Q: What does r²SCAN0 give for beryllium orthosilicate (R-3, rhombohedral)?
A: The formation enthalpy is -3.08 eV/atom.
In the lab, it shows a formation enthalpy of -2145.6 kJ/mol (298 K).

Task: estimate the r²SCAN+D4 result for germanium tetrahydride (I4/mmm, tetragonal).
Answer: formation enthalpy 0.37 eV/atom

Task: estimate the r2SCAN meta-GGA result for FeBa2KSe4 (I-42m, tetragonal).
Answer: formation enthalpy -1.52 eV/atom

Task: estimate the r²SCAN+rVV10 result for IrCoFe2 (P4/mmm, tetragonal).
Answer: formation enthalpy -0.17 eV/atom

Task: estimate the r²SCAN+rVV10 result for ThTl2Cl6 (P312, trigonal).
Answer: formation enthalpy -1.88 eV/atom

Q: What does r²SCAN+U give for Ce2LaI2Br5 (I4/mmm, tetragonal)?
A: The formation enthalpy is -2.01 eV/atom.

Task: estimate the HSE06+D3 result for HgPb2O2Cl2 (C2/m, monoclinic).
Answer: formation enthalpy -1.05 eV/atom

Task: estimate the r2SCAN meta-GGA result for CrZnF6 (R-3, rhombohedral).
Answer: formation enthalpy -2.69 eV/atom